First-principles data

formula & symmetry & system & theory & remark & result \\
\hline
amorphous In-Ga-Zn-O (In:Ga:Zn = 1:1:4) & - & In atom (bonded to 5 O; 3.64 Å from the defect) at an O vacancy (charge +2; the missing O was bonded to 1 Ga and 3 Zn; nearest metals Zn at 1.8 Å, Zn at 2.3 Å, Zn at 2.3 Å, Ga at 2.3 Å and Ga at 3.2 Å) & r²SCAN & such values missed their lab check, which had only other elements; a learned potential made the glass; includes a lasting rearrangement of the glass & quadrupole coupling C_Q of ¹¹⁵In 202 MHz; field-gradient asymmetry η 0.82 \\
gaseous SiF2(SH) & - & name: difluoro(sulfanyl)silicon & PBE0-D3(BJ)//ωB97X-D3(BJ) & not checked against measurements & vertical ionization energy 9.30 eV; adiabatic ionization energy 8.01 eV; vertical electron affinity 1.40 eV; adiabatic electron affinity 2.21 eV; anion vertical detachment energy 2.88 eV \\
ligand-exchange equilibrium [In(H2O)6]³⁺ + C8H4O4²⁻ ⇄ [In(C8H5O4)(OH)(H2O)4]⁺ + H2O in aqueous medium & - & ligand, in any protonation state: phthalate & r2SCAN-D4/SMD//B3LYP-D4 with no outer waters & the same calculation in ωB97M-V/SMD missed its lab check; the method's mean absolute error on like measurements is 8.8 log units & log10 of the binding constant at 25 °C 17.8 \\
gaseous LaCp2Br & - & - & PBE0-D3(BJ) & - & dipole moment 3.67 D; HOMO energy -6.78 eV; calculated HOMO-LUMO gap 5.02 eV; zero-point energy 439.7 kJ/mol; standard entropy at 298 K 484 J/(mol K); harmonic wavenumber of the strongest infrared band 793 cm-1 \\
reaction Ru(C6H6)(chd)* → Ru(cyclo[CH2CHCHCHCHCH])(C6H6)* + H* on Ru(0001) precovered with 5.0 O per nm² & - & 1.59 nm² cell, chd: 1,3-cyclohexadiene & harmonic transition-state theory on r2SCAN+rVV10//rev-vdW-DF2 & the same calculation in rev-vdW-DF2 missed its lab check on clean surfaces' barriers; any barrier to entering the layer is left out; may be too fast, as any rise to the separated fragments isn't counted & log10 of the reaction probability per collision from the gas (300 °C, if the layer doesn't block it) -0.1 \\
bare monoclinic WO3(001) & - & ordered monolayer of the alcohol C4H10O (R-OH → RO* + H*, R = butyl, H* on a surface anion), 3.69 molecules per nm², 2 per cell & optB88-vdW on rev-vdW-DF2 geometries & this kind of calculation missed its lab check; such changes were mostly too negative; protons moved, so the layer isn't quite the equation's product & change in work function on coating (the step in the vacuum level, with no band bending) -2.05 eV \\
monoclinic HfO2(-111) hydroxylated to 2.3 bridged and 2.3 terminal OH groups/nm² & - & C atom (in C2H5Zn; bonded to 2 H, C and Zn) of the adsorbed product of the step O-H* + ZnEt2 → O-ZnEt* + C2H6, coverage 0.76 per nm² & HSE06 ΔSCF on r2SCAN+rVV10 geometries & not checked against measurements; the product may have lower forms & core-level C 1s binding-energy shift (relative to C bonded to 2 H, C and Zn in gaseous ZnEt2) -0.80 eV \\
wurtzite GaN & P63mc & interstitial Au, net spin 0 μB at charge +1 and 1 μB at charge 0, in a metastable form at charge +1 & DD-r2SCAN & from an extrapolated curve; such values missed their lab check & relaxation energy (charge 0, from the geometry of charge +1) 1.24 eV \\
atomic H adsorbed on hydroxylated anatase TiO2(001), with 4.7 terminal OH per nm² & - & coverage 0.78 per nm² & rev-vdW-DF2//r2SCAN+rVV10 & not checked against measurements; a self-trapped state could be lower; the gap nearly closes, so it's sensitive to the cell and method; the real surface's reconstruction is left out & adsorption energy (negative if bound) -2.53 eV; adsorption energy (against half a free H2 molecule) -0.10 eV \\
IrO(CH2CHCH2)* dissociation into IrO* and CH2CHCH2* on Ir(111) & - & - & r2SCAN+rVV10//rev-vdW-DF2 & the same calculation in rev-vdW-DF2 missed its lab check & activation barrier from the adsorbed reactant 0.41 eV \\
AlCl3 adsorbed on β-Si3N4(0001) with 6.0 Si-H and 6.0 NH per nm² & - & coverage 0.67 per nm², intact & HSE06-D3//r2SCAN+rVV10 & not checked against measurements; counts from the monomer, though the vapour can be largely dimers & adsorption energy (negative if bound) -1.78 eV \\
reaction of H3PO4 with the titanium silicate model compound Ti(OH)3-OSi(OH)3 to break the Ti–O bond under aqueous conditions & - & 3 further explicit waters, etchant at 1 mol/L, a path on which the metal first binds the new group & B3LYP-D4/C-PCM & this method missed its lab check; the metal has fewer neighbors than in many solids, so may react far more easily than its film; the metal may hold too few waters; ωB97M-V's barriers on metals are below measured ones; forms with a further bridge, which can be much lower, were left out & Gibbs energy rise at 25 °C (between the two points that set ωB97M-V's barrier) 25.5 kJ/mol \\
tBuSH adsorbed on bare Cu(111) & - & coverage 1.14 per nm², intact & vdW-DF2 & the same calculation in r2SCAN+rVV10 missed its lab check & adsorption energy (negative if bound) -0.53 eV \\
H/Si(100)-(2×1) with one H at each end of every dimer & - & reaction Si-H* + SiHCl3 → Si-Cl* + SiH2Cl2 (ligand's swap with surface hydrogen), 1.18 nm² cell & HSE06-D3(BJ)//r2SCAN+rVV10 & its k-points omit Γ, so the gap may be too wide & calculated gap of the thin slab with its surface states (before the step) 2.12 eV; highest occupied level of the slab (before the step, relative to vacuum) -5.50 eV; lowest unoccupied level of the slab (before the step, relative to vacuum) -3.38 eV; calculated gap of the thin slab with its surface states (at the transition state) 1.99 eV; calculated gap of the thin slab with its surface states (after the step, with any gaseous product gone) 2.10 eV; highest occupied level of the slab (after the step, with any gaseous product gone, relative to vacuum) -5.72 eV \\
dissociative electron ionisation of an isolated IrI molecule into Ir⁺, neutral I and 2 outgoing electrons & - & - & CCSD(T)//ωB97X-D3(BJ) & not checked against measurements; includes a large, rough spin-orbit shift; a ground state's spin is unsure & thermochemical threshold energy at 0 K 11.23 eV \\
gas-phase dissociative ionization e⁻ + AlHEt2 → AlHEt⁺ + C2H5 + 2 e⁻ & - & - & r2SCAN-D4//ωB97X-D3(BJ) & not checked against measurements & thermochemical threshold energy at 0 K 9.60 eV \\